First-principles data

| Crystal | Space group | System | Functional | Remark | Result | lab value |
|---|---|---|---|---|---|---|
| CoCu3 | Cmmm | -1.5% biaxial strain in the (001) plane | PBE | - | maximum site-projected spin moment 1.342 Bohr magnetons | - |
| Cs2MnNiF6 | R3m | - | PBE+U | - | maximum site-projected spin moment 4.670 Bohr magnetons | - |
| LiCuNiF4 | Imma | - | r2SCAN | - | maximum site-projected spin moment 1.750 Bohr magnetons | - |
| spinel ZnCr2S4 | Fd-3m | - | revPBE | - | maximum site-projected spin moment 2.700 Bohr magnetons | - |
| EuNi2As2 | I4/mmm | +1.6% biaxial strain in the (001) plane, other dimensions held | PBE | - | maximum site-projected spin moment 6.487 Bohr magnetons; energy difference ΔE with respect to the unstrained lattice 5.041 meV per atom; mean in-plane normal stress in the tension-positive convention 3.025 GPa | - |
| MnZnOS | P3m1 | -2.25% uniaxial strain along [0001] | TASK | - | maximum site-projected spin moment 4.528 Bohr magnetons | - |
| Ti2TaVS8 | Cmm2 | - | HSE06 | - | maximum site-projected spin moment 1.656 Bohr magnetons | - |
| VOBr (vanadium(III) oxybromide) | - | atomically thin sheet, +0.75% biaxial strain in its plane | HSE06 | - | maximum site-projected spin moment 1.886 Bohr magnetons | - |
| CrVO3F2 | Cmcm | - | PBE+U | - | maximum site-projected spin moment 2.910 Bohr magnetons | - |
| CsGaRe2O6 | P4/mmm | -3% biaxial strain in the (001) plane, other dimensions held | PBEsol | doubtful | maximum site-projected spin moment 0.224 Bohr magnetons; energy difference ΔE with respect to the unstrained lattice 35.17 meV per atom | - |
| MnBr2 | C2/m | +1.6% biaxial strain in the (001) plane | MS2 | - | maximum site-projected spin moment 4.486 Bohr magnetons | unstrained MnBr2 (trigonal, P-3m1): ordered moment = 5 μB (for Mn, 1.35 K) |
| Co2Te2O9 | Fdd2 | - | r2SCAN | - | maximum site-projected spin moment 0.780 Bohr magnetons | - |
| VNi15Si4 | P4/mmm | - | PBE | - | maximum site-projected spin moment 0.000 Bohr magnetons | - |
| La2MnSnO6 | C2/m | +1% uniaxial strain along [100] | PBEsol | - | maximum site-projected spin moment 3.963 Bohr magnetons; energy difference ΔE with respect to the unstrained lattice 0.540 meV per atom; uniaxial stress (tension positive) 1.358 GPa | - |
| CrF3 (chromium(III) fluoride) | R-3c | +1.2% biaxial strain in the (0001) plane | PBE | - | maximum site-projected spin moment 2.837 Bohr magnetons | unstrained CrF3 (rhombohedral VF3 type, R-3c): ordered moment = 3 μB (for Cr, neutron diffraction) |
| Ruddlesden-Popper Sr2MnO4 | - | - | rSCAN | - | maximum site-projected spin moment 2.683 Bohr magnetons | ordered moment = 2.42 μB (K2NiF4 type, for Mn, along c, neutron diffraction) |